We ran ωB97M-V//ωB97X-D3(BJ) on the gas-phase dissociation SiFCl⁺ → SiCl + F⁺ (remark: not checked against measurements) and found that its E$_{diss}$ at 0 K is 13.71 eV.

When thermal ALD of RhSi on Si-terminated MnP-type RhSi(011) (axes b < a < c) from Rh(acac)(CO)2, then SiH4 (doses: 10 Pa for 2 s then 100 Pa for 10 s, with 5 s purges, acac: acetylacetonate) is calculated with a mean-field microkinetic model on optB88-vdW//rev-vdW-DF2 (worse than guessing on published processes) (remark: this model missed its lab check; growth from the precursor alone may be false; the precursor already loosens a ligand as it lands; the model has no sink for the precursor's carbon, so any that stays limits growth; saturation is unsure, as dense layers rebuild the surface; no growth of RhSi, with solid C favoured; that may be false, as this functional puts deposition too far uphill; not yet steady), the net number of Rh atoms deposited per unit area per cycle at 100 °C is 0.012 atoms/nm² and the net number of Si atoms deposited per unit area per cycle at 100 °C is 0.016 atoms/nm².